Within rev-vdW-DF2//r2SCAN+rVV10, acetylacetone (enol) adsorbed on bare AlN(10-10) (coverage 1.08 per nm², reacted: split into C5H7O2 (on Al and N) and H (on N), 1 O-H bond opened) (remark: not checked against measurements; other products may be lower) is found to have a reactive adsorption energy from the gas (negative if exothermic) of -4.63 eV.
the loss of OAc from Al(OAc)3 to give Al(OAc)2 in the gas phase was studied in r2SCAN-D4//ωB97X-D3(BJ) (remark: not checked against measurements), where its BDE at 0 K equals 5.60 eV.
Within CCSD(T)//ωB97X-D3(BJ), the gas-phase dissociative ionization e⁻ + GaMe3 → GaMe2 + CH3⁺ + 2 e⁻ (remark: not checked against measurements) is found to have a thermochemical onset at 0 K of 13.07 eV.
Within rev-vdW-DF2, the dissociation of adsorbed N2H4 into adsorbed NH2NH and H on the N/Ti-terminated TiN(100) surface (remark: this method missed its lab check) is found to have a transition-state energy relative to the adsorbed reactant of 0.71 eV and an energy of the activated complex relative to the reactant in the gas phase of -0.38 eV.
a free-standing (010) film of 6 cation layers cut from monoclinic (P21/c) ZrO2 (with 1 HCl taken up on each face per 27 Å² cell) was studied in r2SCAN+rVV10 (remark: not checked against measurements), where its effective coordination number (ECoN) of cation layer 1, counted from the surface (average of the two surfaces) equals 6.1, its effective coordination number (ECoN) of cation layer 2, counted from the surface (average of the two surfaces) equals 6.6 and its effective coordination number (ECoN) of cation layer 3, counted from the surface (average of the two surfaces) equals 6.7.
the RuO(C2H5)F3 adsorbate on Ru(0001) was studied in rev-vdW-DF2, where its shortest Ru_ads–Ru_surf distance equals 2.45 Å, its d_min(C–Ru), adsorbate C to surface Ru equals 2.34 Å, its d_min(H–Ru), adsorbate H to surface Ru equals 1.81 Å, its d_min(F–Ru), adsorbate F to surface Ru equals 2.04 Å, its d_min(O–Ru), adsorbate O to surface Ru equals 2.02 Å and its internal Ru-C bond length of the adsorbate equals 2.04 Å.
A vacancy–aluminum defect pair (V_O–Al_Hf) in HZO (HfZrO4) (Pc) (polar orthorhombic phase, Hf and Zr in alternate (001) planes, charge 0, spin 1/2, on the O site with 2 Hf and 2 Zr at a mean 2.19 Å, about C1 symmetry, nucleus: Al with 6 O at 1.90 to 2.14 Å, part of the defect, 3.79 Å from the atom with the most spin) was studied in DD-PBE0 on HSE06 geometries (remark: the isotropic part lacks core polarization), where its isotropic hyperfine parameter a for ²⁷Al equals 0.13 MHz and its axial part b of the aluminum-27 hyperfine interaction (A∥ = A_iso + 2b) equals 0.37 MHz.
Within rev-vdW-DF2, an ordered monolayer of the amine C4H11N (R-NH2 → RNH2*, R = butyl) on adsorbate-free monoclinic HfO2(-111) surface (1-molecule cell, 2.29 molecules/nm²) is found to have a N_gauche in the tails of 0 per cell, an avg. no. of bonds to substrate of 1 per molecule and an adsorbate–substrate bond distance r(N–Hf) of 2.35 Å.
Within r2SCAN, a Si vacancy near the SiO2/4H-SiC interface, with SiO2 on both polar faces (interface 1 (SiO2 on the silicon face, (0001), of 4H-SiC), 3.2 Å into the 4H-SiC) (remark: one site in one model; shallow levels aren't counted; the defect moves or rebonds away from this site) is found to have a most stable defect charge state at the valence-band edge of 4H-SiC of 2 e and a q(E_F = E_C), 4H-SiC of -3 e.
the gas-phase dissociative electron attachment e⁻ + SiH2 → SiH⁻ + H was studied in r2SCAN-D4//ωB97X-D3(BJ) (remark: not checked against measurements), where its thermochemical onset at 0 K equals 1.65 eV.
Slip by 1/6[11-2] on (111) in InSb (F-43m) (in the glide set, under 3% tensile strain along the plane's normal, counting the work against that constant stress) was studied in HSE06 on r2SCAN geometries (remark: not checked against measurements; the cell has little or no gap), where its unstable stacking-fault energy, relaxed only along the normal equals 845 mJ/m² and its γ-surface energy at the full slip vector, atoms relaxed only perpendicular to the slip plane equals 29.8 mJ/m².
the (112)[1-10] symmetric tilt grain boundary in C11b MoSi2 was studied in r2SCAN + Landauer transport (remark: this method missed its lab check on pure metals' clean boundaries; sensitive to the cell, as the crystal has few channels; may not be converged), where its Sharvin-corrected specific resistance equals 14.8 fΩ m², its electron reflection coefficient R (mean) equals 65.8 % and its conductance per area from the Landauer formula equals 0.04455 ×10¹⁵ S/m².